Computed values

Formula & Case & Theory & Remark & Result \\
\hline
bare (110)-oriented molybdenum surface & C atom (bonded to H and 2 C, and to 3 Mo of the surface; one of 2 alike) of intact adsorbed (benzene)(1,3-cyclohexadiene)ruthenium, adsorbed at an areal density of 0.89/nm² & PBEsol ΔSCF on r2SCAN+rVV10 geometries & not checked against measurements; partly dissociated, with a bond stretched by over 18% & core-level C 1s binding-energy shift (relative to C bonded to H, 2 C and Ru in gaseous Ru(C6H6)(chd), 1.41, 1.42 and 2.24 Å from its heavy neighbours, after adding the adsorbate-free surface's work function) -1.03 eV \\
β-Si$_{3}$N$_{4}$ (0001) surface without adsorbates & C atom (bonded to 3 H and Si; one of 3 alike) of intact adsorbed SiMe3Cl, adsorbed at an areal density of 0.67/nm² & r2SCAN ΔSCF on r2SCAN+rVV10 geometries & not checked against measurements; the surface is metastable, as it has a lower form; at best metastable, as a reacted form is lower & core-level C 1s binding-energy shift (relative to C bonded to 3 H and Si in gaseous SiMe3Cl) 0.47 eV; initial-state part of the C 1s shift (relative to C bonded to 3 H and Si in gaseous SiMe3Cl) 1.36 eV; final-state (screening) part of the C 1s shift (relative to C bonded to 3 H and Si in gaseous SiMe3Cl) -0.89 eV \\
Si(100)-(2×1), with one F on each dimer atom & C atom (in CH3; bonded to 3 H, and to Si of the surface) of reacted GaMe3 (split into C2H6Ga (on Si) and CH3 (on Si)), coverage 0.85 per nm² & PBEsol ΔSCF on r2SCAN+rVV10 geometries & not checked against measurements; other products may be lower & core-level C 1s binding-energy shift (relative to C bonded to 3 H and Ga in gaseous GaMe3) -0.04 eV \\
α-cristobalite SiO$_{2}$(101) slab with single (Q3) silanols at a coverage of 4.9 nm⁻² & C atom (in C16H36MgN4; bonded to 3 H and C; C-C 1.52 Å; one of 8 alike) of reacted bis(N,N'-diisopropylacetamidinato)magnesium (turned into C16H36MgN4 (with H2 from the slab, on O)), adsorbed at an areal density of 0.61/nm² & r2SCAN ΔSCF on r2SCAN+rVV10 geometries & not checked against measurements; other products may be lower & core-level C 1s binding-energy shift (relative to C bonded to 3 H and C in gaseous Mg(iPr-amd)2, 1.53 Å from its heavy neighbour) 0.51 eV; initial-state part of the C 1s shift (relative to C bonded to 3 H and C in gaseous Mg(iPr-amd)2, 1.53 Å from its heavy neighbour) 1.24 eV; final-state (screening) part of the C 1s shift (relative to C bonded to 3 H and C in gaseous Mg(iPr-amd)2, 1.53 Å from its heavy neighbour) -0.73 eV \\
bare (111)-oriented copper surface & C atom (in C6H15InN; bonded to 3 H and N; one of 2 alike) of reacted (3-dimethylaminopropyl)dimethylindium (split into C6H15InN (on Cu) and CH3 (on Cu)), adsorbed at an areal density of 1.14/nm² & RPBE ΔSCF on r2SCAN+rVV10 geometries & not checked against measurements; other products may be lower & core-level C 1s binding-energy shift (relative to C bonded to 3 H and N in gaseous InMe2(dmp), after adding the adsorbate-free surface's work function) -1.27 eV \\
bare (111)-oriented aluminum surface & C atom (bonded to 2 H, C and S) of intact adsorbed EtSH, adsorbed at an areal density of 0.91/nm² & r2SCAN ΔSCF on r2SCAN+rVV10 geometries & not checked against measurements & core-level C 1s binding-energy shift (relative to C bonded to 2 H, C and S in gaseous EtSH, after adding the adsorbate-free surface's work function) -1.58 eV; initial-state part of the C 1s shift (relative to C bonded to 2 H, C and S in gaseous EtSH, after adding the adsorbate-free surface's work function) 1.01 eV; final-state (screening) part of the C 1s shift (relative to C bonded to 2 H, C and S in gaseous EtSH, after adding the adsorbate-free surface's work function) -2.59 eV \\
hydroxylated monoclinic HfO2(-111), with 2.3 terminal OH and 2.3 bridging OH per nm² & C atom (in C7H11HfN; bonded to 3 H and N; one of 2 alike) of the adsorbed product of the step O-H* + O-Hf(C5H5)(NMe2)2* → (O)2Hf(C5H5)(NMe2)* + HNMe2 (earlier: HfCp(NMe2)3 binds at O-H and loses NMe2 as HNMe2), coverage 0.76 per nm² & r2SCAN ΔSCF on r2SCAN+rVV10 geometries & not checked against measurements; the product may have lower forms & core-level C 1s binding-energy shift (relative to C bonded to 3 H and N in gaseous HfCp(NMe2)3) -0.39 eV; initial-state part of the C 1s shift (relative to C bonded to 3 H and N in gaseous HfCp(NMe2)3) 0.60 eV; final-state (screening) part of the C 1s shift (relative to C bonded to 3 H and N in gaseous HfCp(NMe2)3) -0.99 eV \\
4H-SiC & tantalum substituting for silicon, 4H polytype, charge +1, on the Si site with 4 C at 1.88 to 1.89 Å, atom: C with 4 Si at 1.90 to 1.92 Å, 3.1 Å from the defect & r2SCAN ΔSCF & such values missed their lab check & core-level C 1s binding-energy shift (relative to the same site in the perfect crystal) 0.58 eV; core-level C 1s binding-energy shift (relative to the mean over C's sites in the perfect crystal) 0.61 eV; initial-state part of the C 1s shift (relative to the same site in the perfect crystal) 0.68 eV; final-state (screening) part of the C 1s shift (relative to the same site in the perfect crystal) -0.10 eV \\
bare (0001)-oriented ruthenium surface & C atom (bonded to 3 H and O; one of 4 alike) of intact adsorbed Hf(OMe)4, adsorbed at an areal density of 0.99/nm² & PBEsol ΔSCF on r2SCAN+rVV10 geometries & not checked against measurements; the hole is probably overscreened in this small cell; a charge-transfer final state, so the main line may lie higher & core-level C 1s binding-energy shift (relative to C bonded to 3 H and O in gaseous Hf(OMe)4, after adding the adsorbate-free surface's work function) -0.21 eV \\
clean RuAl(110) surface & C atom (in C5H5; bonded to H and 2 C, and to Ru of the surface; one of 5 alike) of reacted MgCp2 (split into C5H5Mg (on Al and Ru) and C5H5 (on Ru)), adsorbed at an areal density of 1.00/nm² & RPBE ΔSCF on r2SCAN+rVV10 geometries & not checked against measurements; other products may be lower & core-level C 1s binding-energy shift (relative to C bonded to H, 2 C and Mg in gaseous MgCp2, after adding the adsorbate-free surface's work function) -0.97 eV \\
(0001)-oriented α-Al$_{2}$O$_{3}$ with its surface hydroxylated to 15.3 bridging OH per nm² & C atom (bonded to 3 H and C; one of 2 alike) of intact adsorbed AlMe2(OiPr), adsorbed at an areal density of 0.73/nm² & HSE06 ΔSCF on r2SCAN+rVV10 geometries & not checked against measurements & core-level C 1s binding-energy shift (relative to C bonded to 3 H and C in gaseous AlMe2(OiPr)) -1.37 eV \\
clean Si-Co-Si trilayer-terminated CoSi$_{2}$(111) & C atom (in C2H8NSi; bonded to 3 H and N; one of 2 alike) of reacted SiH3(NMe2) (split into C2H8NSi (on Co and Si) and H (on Co and Si)), adsorbed at an areal density of 0.91/nm² & r2SCAN ΔSCF on r2SCAN+rVV10 geometries & not checked against measurements; other products may be lower & core-level C 1s binding-energy shift (relative to C bonded to 3 H and N in gaseous SiH3(NMe2), after adding the adsorbate-free surface's work function) -0.64 eV; initial-state part of the C 1s shift (relative to C bonded to 3 H and N in gaseous SiH3(NMe2), after adding the adsorbate-free surface's work function) 1.50 eV; final-state (screening) part of the C 1s shift (relative to C bonded to 3 H and N in gaseous SiH3(NMe2), after adding the adsorbate-free surface's work function) -2.14 eV \\
bare monoclinic ZrO2(-111) & C atom (in C6H18N3Zr; bonded to 3 H and N; C-N 1.46 Å) of reacted Zr(NMe2)4 (split into C6H18N3Zr (on O and Zr) and C2H6N (on Zr)), coverage 0.75 per nm² & HSE06 ΔSCF on r2SCAN+rVV10 geometries & not checked against measurements; other products may be lower & core-level C 1s binding-energy shift (relative to C bonded to 3 H and N in gaseous Zr(NMe2)4) -0.86 eV \\
clean AlN(10$\bar{1}$0) surface & C atom (bonded to H, N and C; one of 2 alike) of intact adsorbed pyridine, adsorbed at an areal density of 1.08/nm² & r2SCAN ΔSCF on r2SCAN+rVV10 geometries & not checked against measurements; less sure, as electrons probably drifted into a level that the hole pulls down & core-level C 1s binding-energy shift (relative to C bonded to H, N and C in gaseous pyridine) -0.04 eV; final-state (screening) part of the C 1s shift (relative to C bonded to H, N and C in gaseous pyridine) -1.48 eV \\
(010)-oriented β-Ga$_{2}$O$_{3}$ with a hydroxylated surface (terminal OH: 5.8 × 10¹⁴ cm⁻², bridging OH: 5.8 × 10¹⁴ cm⁻²) & C atom (in C9H24HfN3; bonded to 2 H, N and C; one of 3 alike) of the adsorbed product of the step O-H* + Hf(NEtMe)4 → O-Hf(NEtMe)3* + HNEtMe, adsorbed at an areal density of 0.73/nm² & PBEsol ΔSCF on r2SCAN+rVV10 geometries & not checked against measurements; the product may have lower forms & core-level C 1s binding-energy shift (relative to C bonded to 2 H, N and C in gaseous Hf(NEtMe)4) -1.02 eV \\
bare hexagonal La2O3(0001) & C atom (in C2H6N; bonded to 3 H and N, and to La of the surface; C-N 1.45 Å, C-surface La 3.11 Å) of the adsorbed product of the step Hf(NMe2)4 → Hf(NMe2)3* + NMe2*, coverage 0.83 per nm² & PBEsol ΔSCF on r2SCAN+rVV10 geometries & not checked against measurements; the product may have lower forms; a little less sure, as it converged slowly & core-level C 1s binding-energy shift (relative to C bonded to 3 H and N in gaseous Hf(NMe2)4) -0.76 eV \\
Ti$_{3}$AlC(001)/monoclinic HfO$_{2}$(001)/Ti$_{3}$AlC(001) & C atom (bonded to 6 Ti at 2.04 to 2.16 Å; 4.0 Å from the defect's centre; 2.0 Å into the electrode from the electrode's outer plane) at a C vacancy (2.0 Å into the electrode from the electrode's outer plane) in a stack & LAK ΔSCF on r2SCAN geometries & atoms' shifts narrowly missed their lab check; one small model of the interface; the stack's own moments are left out & core-level C 1s binding-energy shift (relative to the same atom without the defect) 0.04 eV \\
bare (110)-oriented tungsten surface & C atom (in C8H10O2Ru; bonded to 3 C and Ru; one of 2 alike) of the adsorbed product of the step Ru(dmbd)(CO)3 → Ru(dmbd)(CO)2* + CO* (dmbd = 2,3-dimethylbutadiene), adsorbed at an areal density of 0.88/nm² & PBEsol ΔSCF on r2SCAN+rVV10 geometries & not checked against measurements; the product may have lower forms; a charge-transfer final state, so the main line may lie higher & core-level C 1s binding-energy shift (relative to C bonded to 3 C and Ru in gaseous Ru(dmbd)(CO)3, after adding the adsorbate-free surface's work function) -1.72 eV \\
Ir(111) with a quarter monolayer of O adsorbed at fcc hollows in a (2×2) pattern & C atom (bonded to H and 2 O) of intact adsorbed HCOOH, adsorbed at an areal density of 0.98/nm² & RPBE ΔSCF on r2SCAN+rVV10 geometries & not checked against measurements & core-level C 1s binding-energy shift (relative to C bonded to H and 2 O in gaseous HCOOH, after adding the adsorbate-free surface's work function) -2.62 eV \\
bare amorphous InGaZnO4 & C atom (bonded to H and 2 C, and to Ga of the surface) of intact adsorbed MgCp2, coverage 0.86 per nm² & HSE06 ΔSCF on r2SCAN+rVV10 geometries & not checked against measurements; one small patch, and a learned potential made the glass; partly dissociated, with a bond stretched by over 18%; at best metastable, as a reacted form is lower & core-level C 1s binding-energy shift (relative to C bonded to H, 2 C and Mg in gaseous MgCp2) -0.56 eV \\
bare (111)-oriented rhodium surface & C atom (bonded to 3 H and B, and to Rh of the surface; one of 3 alike) of intact adsorbed BMe3, adsorbed at an areal density of 1.01/nm² & PBEsol ΔSCF on r2SCAN+rVV10 geometries & not checked against measurements & core-level C 1s binding-energy shift (relative to C bonded to 3 H and B in gaseous BMe3, after adding the adsorbate-free surface's work function) -1.06 eV \\
Si0.5Ge0.5(100)-(2×1), with one H on each dimer atom & C atom (in C2H5; bonded to 3 H and C) of reacted AlEt3 (split into C4H10Al (on Ge) and C2H5 (on Si)), coverage 0.82 per nm² & HSE06 ΔSCF on r2SCAN+rVV10 geometries & not checked against measurements; one random arrangement of the alloy; other products may be lower & core-level C 1s binding-energy shift (relative to C bonded to 3 H and C in gaseous AlEt3) -0.38 eV \\